Computed values

| Crystal | Space group | System | Theory | Average distance d_avg from Nd to the 2 nearest atoms [Å] |
|---|---|---|---|---|
| MgLaNdCoCd | Pmmm | 1 + 1 superlattice | GGA-PBEsol | 2.483 |